Computed values

stannite Cu2HgSiTe4 (space group I-42m)
functional: MACE-MPA-0 (machine-learned potential)
lowest optical phonon at the zone centre (negative if imaginary): 38.57 cm⁻¹

WNbS3Se, two-dimensional structure, -1.5% in-plane uniaxial strain perpendicular to the shortest lattice vector
functional: DFT (PBE)
density of states within about 0.2 eV of the Fermi level: 0.529 states/eV per atom
energy relative to the unstrained cell: 2.783 meV/atom
uniaxial stress, positive in tension: -1.644 N/m

Sr2ZrSnO6 (space group No. 83)
functional: PW91
remark: doubtful: it includes the strain energy of another functional's geometry
energy of formation: -2.8 eV per atom

TiMo2 (space group Fmmm), +2% uniaxial strain along [010]
functional: DFT (PBE)
longest distance from Ti to its first shell of neighbours: 2.810 Å
mean transverse strain: -0.582 %